Computed values

According to r2SCAN+rVV10, an Zn monomer at an A step, the kind with square microfacets, on Zn(0001) has an energy at the step's foot relative to the terrace of -0.899 eV.